DFT results

With r2SCAN+rVV10, we obtain for La3As2Se (space group P-3m1) an average volume per atom of 29.0 Å3/atom.
With r²SCAN, we obtain for Ti₂Rh₅Ir (space group Pbam) a dNN(Rh–Ir) of 2.70 angstrom, a nearest-neighbour Rh–Rh distance of 2.70 angstrom and a dNN(Ti–Rh) of 2.70 angstrom.
Calculations on Pd₁₃Si₂ (space group P1̄) with r²SCAN yield an elastic constant C44 of 64.3 GPa, an elastic constant C55 of 39.0 GPa, an elastic constant C66 of 44.6 GPa, an elastic constant C14 of -6.5 GPa, an elastic constant C15 of 32.2 GPa and an elastic constant C16 of -14.5 GPa.
With r2SCAN+rVV10 shifted to the HSE06 gap, we obtain for C₁₃H₉NO₆ (space group P1̄) a computed absorption threshold measured from the band-gap energy of 0.02 eV, a photon energy hν at the 10 per micron onset of direct absorption of 3.01 eV, a direct absorption coefficient at 589 nm of 0.00 per μm and an ideal solar cell efficiency η (thickness L = 0.5 μm, direct absorption) of 4.5 %.
With r²SCAN, we obtain for Y4MgPd5 (space group P4/mmm) a heat of formation of -0.84 eV/atom.
Calculations on CsLiMnTe₂ (space group I4̄m2) with r2SCAN+rVV10 yield a cesium 5p occupation number per atom of 6.0, a normalized first moment of the occupied Cs 5p projected density of states about the VBM of -8.47 eV, a manganese 3d occupation number per atom of 5.4, a normalized first moment of the occupied Mn 3d projected density of states about the VBM of -2.78 eV, a tellurium 5s occupation number per atom of 1.8 and a normalized first moment of the occupied Te 5s projected density of states about the VBM of -10.32 eV.
With r²SCAN, we obtain for YTi₂Ga₄ (space group I4/mmm) a bare intraband plasma frequency ħω_p of 2.73 eV, a smallest principal Drude plasma energy ħω_p of 2.50 eV, a lowest-energy plasmon of 15.26 eV, a total solar absorptance of an opaque surface of 47 %, a visible light transmittance of a 10 nm film of 23 % and an energy width ΔE of the hyperbolic window of 0.00 eV.
With r2SCAN+rVV10 shifted to the HSE06 gap, we obtain for rubidium hexachloroantimonate(V) (RbSbCl₆) (space group C2/c) a static refractive index n(0) of 1.83, an optical dielectric constant of 3.35, a 589 nm refractive index of 1.88, a long-wavelength Δn of 0.016, a 589 nm birefringence of 0.022 and an Abbe no. of 21.
With r2SCAN+rVV10, we obtain for BaTiTe₃ (space group C222₁) an average Bader charge of Ba of 1.48 e, an average Bader charge of Ti of 1.47 e and an average Bader charge of Te of -0.98 e.
With r2SCAN+rVV10, we obtain for C₃₀H₁₀Eu₄O₂₆ (space group P1̄) a dNN(H–O) of 0.97 angstrom, a dNN(H–C) of 1.08 angstrom, a dNN(C–O) of 1.25 angstrom, a nearest-neighbour C–C distance of 1.39 angstrom and a dNN(Eu–O) of 2.32 angstrom.
Calculations on Nb₄GaB₂P (space group P6̄m2) with r²SCAN yield an imaginary part of the interband dielectric function at 0.5 eV of 51, an imaginary part of the interband dielectric function at 0.75 eV of 41, an imaginary part of the interband dielectric function at 1 eV of 30, an imaginary part of the interband dielectric function at 1.25 eV of 28, an imaginary part of the interband dielectric function at 1.5 eV of 24 and an imaginary part of the interband dielectric function at 2 eV of 20.
Calculations on tetragonal lithium manganese dioxide with r2SCAN+U yield a dNN(Mn–O) of 1.93 angstrom and a dNN(Li–O) of 2.08 angstrom.